Computed values

1. triclinic ordered Zr5Mo0.5W0.5 in P-1: PET-OMat-S (machine-learned potential) shear modulus (Hill average) 23.23 GPa, Young's modulus (Hill average) 63.86 GPa, highest zone-centre vibration of the computed cell 180.1 cm⁻¹, energy of mixing from Zr5Mo and Zr5W in the C2/m structure 0.291 meV/atom, Poisson's ratio (Hill average) 0.374, longitudinal speed of sound in a polycrystal 3.918 km/s
2. Ca3IrAl3Si2, slab model of the (10-10) surface, ~12 Å thick, indexed on the ordered crystal's axes, outermost Ca replaced by Sr: DFT-r2SCAN work function 2.43 eV
3. triclinic Sn2HgBi2(100) surface in P-1, thickness t = 8.8 Å: HSE12 calculated band gap 0.00 eV
4. tetragonal Mg2Pt9Ag in P4/mmm, substitutional Zn on the Mg site, 1 in every 4 substituted: vdW-DF-C09 density of states within about 0.4 eV of the Fermi level 0.790 states/eV per atom
5. Pd5ZnBi in P4/mmm: DFT-r2SCAN density of states within about 0.4 eV of the Fermi level 0.519 states/eV per atom
6. chalcopyrite CuGaS2 in I-42d, substitutional Hf on the Cu site, 1 in every 8 substituted: DFT-HSE06 (remark: doubtful: the moment doesn't fit the electron count, so bands are partly filled on this k-mesh) calculated widest gap near the Fermi level 1.668 eV, calculated gap between filled and empty levels 0.000 eV, net spin moment of the cell 0.750 μB, largest spin moment on one atom 0.469 μB [expt.: undoped CuGaS2 (chalcopyrite, I-42d): band gap = 2.53 eV (298 K, direct)]
7. tetragonal Sc5SiTe4(100) surface in I4/m, thickness t = 9.1 Å: DFT-r2SCAN surface energy 0.85 J/m2
8. trigonal Ti3FeS6 in P-31c, neutral Ti vacancy (site 2 of 2), supercell of 40 atoms: r2SCAN+rVV10 density of states within about 0.4 eV of the Fermi level 0.439 states/eV per atom, spin polarisation near the Fermi level -46.02 %, net spin moment of the cell 15.81 μB, largest spin moment on one atom 3.648 μB
9. K2HfTaO6 in Fm-3m, neutral N interstitial, 40-atom cell, from the pure elements: OFR2 (remark: doubtful: it includes the strain energy of another functional's geometry) formation energy 1.11 eV
10. TaGeSb, (100) film, about 7 Å thick (on the ordered crystal's own axes): DFT-r2SCAN density of states within about 0.2 eV of the Fermi level 0.726 states/eV per atom
11. Ti3Al in P63/mmc, As substituting for Ti, 1 in 18: DFT (LDA) (remark: doubtful: it includes the strain energy of another functional's geometry) substitution energy -0.83 eV
12. monoclinic W4Ni3(010) surface in Cm, thickness t = 4.0 Å: DFT-PBEsol (remark: doubtful: the cell's symmetry or starting geometry may have kept it from a lower structure) surface energy 2.91 J/m2
13. rhombohedral Zr3TaWC5 in R3m, substitutional vanadium on the Zr site (site 3 of 3), 1 in every 12 substituted: DFT-HSE06 density of states within about 0.4 eV of the Fermi level 0.172 states/eV per atom
14. KAcSeTe in R3m, (11-20) surface, 4.6 Å film: HSE12 calculated smallest direct gap 3.427 eV
15. CaLa4N4 in I4/m, (001) surface, 7.9 Å film: DFT-PBEsol calculated band gap 0.00 eV
16. monoclinic MoReS3Te in Pm, atomically thin sheet, thickness of 2 layers: rVV10 cleavage energy 0.53 J/m2
17. cubic Y4Sn3 in I-43d, neutral antisite Sn on the Y sublattice, supercell of 28 atoms: DFT-r2SCAN density of states within about 0.4 eV of the Fermi level 0.367 states/eV per atom
18. MnFeB2 in Amm2, (010) surface, 8.7 Å film: DFT-HSE06 work function 4.13 eV
19. VOF3, neutral O vacancy in a sheet, supercell of 40 atoms: DFT-r2SCAN net spin moment of the cell 2 μB
20. hexagonal CaNbB4(11-20) surface in P6/mmm, thickness t = 9.3 Å: r2SCAN+D3(BJ) work function 3.53 eV
21. trigonal K2Hg2AsSb in P3m1: DFT-PBEsol lowest optical phonon at the zone centre (negative if imaginary) 29.46 cm⁻¹
22. TiNbCo4Al2 in P-4m2, Ta substituting for Ti, 1 in 4: DFT-HSE06 substitution energy 0.68 eV
23. tetragonal Sr4PbSe5(100) surface in I4/m, thickness t = 4.9 Å: PBEsol+D3 electron affinity 2.95 eV
24. PtPd6Cu in P4/mmm, neutral Cu-on-Pt antisite, 32-atom cell, from the pure elements: DFT-r2SCAN formation energy -0.25 eV
25. tetragonal Sr5IrSnN2 in P4/mmm: HSE12s (remark: not the ground state) largest spin moment on one atom 1.132 μB
26. delta-Al3Ni2 in P-3m1, Pd substituting for Al (6-fold site), 1 in 18: DFT-HSE06 substitution energy 1.71 eV
27. orthorhombic Nb2W2Mo(110) surface in Fmm2, thickness t = 9.1 Å: DFT-PBEsol density of states within about 0.2 eV of the Fermi level 0.821 states/eV per atom
28. cubic HfNbCr4 in F-43m, substitutional vanadium on the Cr site, 1 in every 16 substituted: vdW-DF2 substitution energy -0.16 eV
29. monoclinic Nb4W2C5 in C2, substitutional N on the C site (site 4 of 5), 1 in every 15 substituted: DFT-r2SCAN substitution energy -0.27 eV
30. trigonal Ba2SrAg6 in P-31m, neutral C at an interstitial site, supercell of 27 atoms: optPBE-vdW density of states within about 0.4 eV of the Fermi level 0.427 states/eV per atom
31. orthorhombic YbCuPbSe3 in Cmcm, substitutional Ag on the Cu site, 1 in every 6 substituted: DFT-r2SCAN (remark: doubtful) density of states within about 0.4 eV of the Fermi level 2.136 states/eV per atom
32. trigonal HgSnS in P3m1: LAK electron effective mass 0.26 m_e